formula; space group; system; functional; remark; smallest Zn-O bond distance at the O core of the dislocation [Å]; d_max(Zn–O) at the O core [Å]
ZnO; P63mc, #186; 1/6⟨20-23⟩ partial dislocation, Burgers vector 1/6⟨2-203⟩, line along ⟨11-20⟩, fault plane (0001), lowest core structure found, dipole array with cores 13 Å apart; r²SCAN; not checked against measurements; 1.86; 2.13